Computed values

compound; system; method; remark; mol. frac. at temp. where VP is 1 Torr
gaseous CuC10H21N2 in the saturated vapor over solid Cu2(C10H21N2)2 (C10H21N2 has SMILES CCC(C)N=C(C)[N-]C(C)CC); molecular crystal, space group C2/c, 2 formula units per primitive cell, an ordered model of a disordered crystal; r²SCAN+rVV10//rev-vdW-DF2; "the same calculation in rev-vdW-DF2 missed its lab check on differences between like compounds; melting and decomposition are ignored; the crystal's structure is less sure, from a coarse mesh; a very soft mode may overstate the entropy and pressure"; 4.1e-19
gaseous TaC13H31O5 in the saturated vapor over solid Ta2(OiPr)8(OMe)2; molecular crystal, space group P-1, 1 formula unit per primitive cell; r²SCAN-D4//rev-vdW-DF2; "the same calculation in rev-vdW-DF2 missed its lab check on differences between like compounds; melting and decomposition are ignored; this method overstates metal-organics' vapor pressures, on average over tenfold; a very soft mode may overstate the entropy and pressure"; 0.46
gaseous ZnC9H21NO in the saturated vapor over solid Zn2(C7H16NO)2(Et)2 (C7H16NO has SMILES CN(C)CCC(C)(C)[O-]); molecular crystal, space group P21/c, 2 formula units per primitive cell; r²SCAN+rVV10//rev-vdW-DF2; "the same calculation in rev-vdW-DF2 missed its lab check on differences between like compounds; melting and decomposition are ignored"; 4.4e-05
gaseous GaC5H15N2 in the saturated vapor over solid Ga2(NMe2)4(Me)2; molecular crystal, space group P21/c, 4 formula units per primitive cell, an ordered model of a disordered crystal; PBE0-D4//rev-vdW-DF2; "the same calculation in rev-vdW-DF2 missed its lab check on differences between like compounds; melting and decomposition are ignored; this method overstates metal-organics' vapor pressures, on average over tenfold"; 1.9e-07
gaseous Nb2Cl6O2 in the saturated vapor over solid NbOCl3; chain structure, space group P-421m, 4 formula units per primitive cell; PBE0-D4//rev-vdW-DF2; "the same calculation in rev-vdW-DF2 missed its lab check on differences between like compounds; melting and decomposition are ignored; the crystal's vibrations may need more k-points"; 1.7e-05
gaseous Al2Cl6 in the saturated vapor over solid AlCl3; layered structure, space group C2/m, 2 formula units per primitive cell; r²SCAN+rVV10//rev-vdW-DF2; "the same calculation in rev-vdW-DF2 missed its lab check on differences between like compounds; melting and decomposition are ignored"; 1
gaseous AlC3Cl2H9OSi in the saturated vapor over solid Al2(OSiMe3)2Cl4; molecular crystal, space group P21/c, 2 formula units per primitive cell; rev-vdW-DF2; "this method missed its lab check on differences between like compounds; melting and decomposition are ignored; this method overstates metal-organics' vapor pressures, on average over tenfold; this functional's sublimation energies depend on the pseudopotentials"; 2.9e-12
gaseous Ru3(CO)12 in the saturated vapor over solid Ru3(CO)12; molecular crystal, space group P21/c, 4 formula units per primitive cell; rev-vdW-DF2; "this method missed its lab check on differences between like compounds; melting and decomposition are ignored; this method overstates metal-organics' vapor pressures, on average over tenfold; this functional's sublimation energies depend on the pseudopotentials"; 1
gaseous IrF5 in the saturated vapor over solid Ir4F20; molecular crystal, space group P21/c, 2 formula units per primitive cell, hypothetical packing copied from the Rh analogue; r²SCAN+rVV10//rev-vdW-DF2; "the same calculation in rev-vdW-DF2 missed its lab check on differences between like compounds; melting and decomposition are ignored; the crystal's vibrations may need more k-points"; 1.2e-06
gaseous W2Br8S2 in the saturated vapor over solid W2Br8S2; molecular crystal, space group P21/c, 2 formula units per primitive cell; r²SCAN+rVV10//rev-vdW-DF2; "the same calculation in rev-vdW-DF2 missed its lab check on differences between like compounds; melting and decomposition are ignored; the crystal's vibrations may need more k-points"; 1.4e-07
gaseous GaC4Cl2H10NO in the saturated vapor over solid Ga2(dmae)2Cl4; molecular crystal, space group P21/c, 2 formula units per primitive cell; r²SCAN-D4//rev-vdW-DF2; "the same calculation in rev-vdW-DF2 missed its lab check on differences between like compounds; melting and decomposition are ignored; this method overstates metal-organics' vapor pressures, on average over tenfold"; 0.15
gaseous ZnC8H19NO in the saturated vapor over solid Zn2(C6H14NO)2(Et)2 (C6H14NO has SMILES CC([O-])CCN(C)C); molecular crystal, space group P-1, 2 formula units per primitive cell; r²SCAN-D4//rev-vdW-DF2; "the same calculation in rev-vdW-DF2 missed its lab check on differences between like compounds; melting and decomposition are ignored; this method overstates metal-organics' vapor pressures, on average over tenfold; the volume may be wrong, to judge by measurements"; 2.8e-05